Computed values

gaseous SnCl2(py), name: dichloro(pyridine)tin
functional: ωB97M-V//ωB97X-D3(BJ)
C 2p character of the excess-electron orbital in the relaxed anion: 72 %
N 2p character of the excess-electron orbital in the relaxed anion: 23 %
root-mean-square orbital radius r_rms of the excess electron (relaxed anion): 2.0 Å

gaseous (CF3CO)2O, name: trifluoroacetic anhydride
functional: ωB97M-V//ωB97X-D3(BJ)
C 2p character of the excess-electron orbital in the relaxed anion: 41 %
O 2p character of the excess-electron orbital in the relaxed anion: 39 %
C 2s character of the excess-electron orbital in the relaxed anion: 9 %
share of the attached electron's orbital in the relaxed anion not accounted for by the isolated atoms' occupied shells: 7 %
root-mean-square orbital radius r_rms of the excess electron (relaxed anion): 1.4 Å

gaseous CuCp(CO), name: carbonyl(cyclopentadienyl)copper
functional: ωB97M-V//ωB97X-D3(BJ)
remark: the ion is at best metastable
C 2p character of the excess-electron orbital in the relaxed anion: 62 %
O 2p character of the excess-electron orbital in the relaxed anion: 22 %
Cu 4s character of the excess-electron orbital in the relaxed anion: 4 %
share of the attached electron's orbital in the relaxed anion not accounted for by the isolated atoms' occupied shells: 7 %
root-mean-square orbital radius r_rms of the excess electron (relaxed anion): 1.9 Å

gaseous CHFI, name: fluoroiodomethyl radical
functional: ωB97M-V//ωB97X-D3(BJ)
C 2p character of the excess-electron orbital in the relaxed anion: 47 %
I 5p character of the excess-electron orbital in the relaxed anion: 22 %
C 2s character of the excess-electron orbital in the relaxed anion: 18 %
F 2p character of the excess-electron orbital in the relaxed anion: 9 %
root-mean-square orbital radius r_rms of the excess electron (relaxed anion): 1.8 Å